DFT results

## clean β-Ga2O3(010), ordered monolayer of the phosphonic acid C10H6F17O3P (R-PO(OH)2 → RPO3H* + H*, R = 1H,1H,2H,2H-perfluorodecyl, H* on a surface anion), packing density 2.91 molecules/nm², 2 per supercell
BEEF-vdW on rev-vdW-DF2 geometries results
remark: this kind of calculation missed its lab check; such changes were mostly too negative; protons moved, so the layer isn't quite the equation's product; includes a rearrangement of the surface
ΔΦ (vacuum level shift, no band bending): 0.74 eV

## rutile GeO2 (space group P42/mnm), Y substitutional on Ge, charge 0, spin 1/2, about Cs symmetry, nucleus: O with 3 Ge at 1.87 to 1.92 Å, 2.52 Å from the atom with the most spin, mean of 2 alike
HSE06 results
site-projected net spin of p character (PAW sphere): 0.033 electrons

## amorphous In-Ga-Zn oxide (In:Ga:Zn = 3:1:1), In atom (with a share of the trapped electrons; neighbours O at 2.13, 2.24, 2.25, 2.26 and 2.31 Å; nearest metal In at 2.89 Å; 2.47 Å from the defect) at an O vacancy holding one H (charge -1; as H on metal; the missing O was bonded to 4 In; nearest metals In at 2.1 Å, In at 2.1 Å, In at 2.5 Å, In at 2.6 Å and In at 2.8 Å)
r²SCAN ΔSCF results
remark: not checked against measurements; a learned potential made the glass; it may ionize in a larger cell; metals trap two of the electrons, and in HSE06 such forms are almost never as stable as charge +1; without the cell's charged background, about 0.2 eV higher per unit of positive charge
In 3d BE shift vs. mean In BE of the defect-free film: -0.39 eV

## Si-O bond scission in SiF3-OAl(OH)2(H2O) (Al silicate cluster model) by aqueous F⁻, 1 M etchant, 3 more waters treated explicitly, associative channel
ωB97M-V/C-PCM//B3LYP-D4 results
remark: this method missed its lab check; includes the metal's uptake of water; the metal may hold too few waters; forms with a further bridge, which can be much lower, were left out
Gibbs free energy change for forming the third intermediate (adduct) from the isolated reactants at 25 °C: -46.1 kJ mol⁻¹
free energy ΔG of the fourth reaction intermediate referenced to infinitely separated reactants (adduct, 25 °C): -35.3 kJ mol⁻¹
Gibbs free energy at 25 °C of the fifth transition structure (breaking Si–O bond) referenced to the infinitely separated reactants: -14.5 kJ mol⁻¹
ΔG(separated reactants → product complex) at 25 °C: -30.1 kJ mol⁻¹

## ZrSiO4 (space group I41/amd), complex formed by an Y substitutional on Zr and a H interstitial defect, charge -1, spin 1/2, about C1 symmetry, nucleus: O with 1 Si at 1.61 Å and 2 Zr at 2.20 to 2.22 Å, 2.22 Å from the atom with the most spin
PBEsol on HSE06 geometries results
remark: this charge is never the stable one
isotropic hyperfine parameter a for ¹⁷O: 5.81 MHz
A_dip(¹⁷O) (A∥ = A_iso + 2A_dip): -0.49 MHz
¹⁷O CQ: -2.39 MHz
integrated spin magnetization in the atom's Voronoi volume: 0.024 electrons

## Al4Sb3As (space group P-43m), Pd on Al's site, an ordered alloy
r²SCAN+rVV10 with HSE06 band edges results
0–0 transition energy for hole capture starting from charge state -1: 0.74 eV

## amorphous In-Ga-Zn oxide (In:Ga:Zn = 1:4:1), O atom (bonded to 3 Ga and 1 Zn at 1.84 to 2.23 Å), defect-free, quenched sample 8
HSE06 on r²SCAN geometries results
remark: such values missed their lab check; a learned potential made the glass
NQCC C_Q for ¹⁷O: 3.43 MHz

## SiMe3Cl adsorbed on hydroxylated monoclinic ZrO2(001), with 7.5 bridging OH per nm², coverage 0.93 × 10¹⁴ cm⁻², molecular state
HSE06-D3//r²SCAN+rVV10 results
remark: not checked against measurements; at best metastable, as a reacted form is lower in r2SCAN+rVV10
adsorption energy E_ads (negative = exothermic): -0.74 eV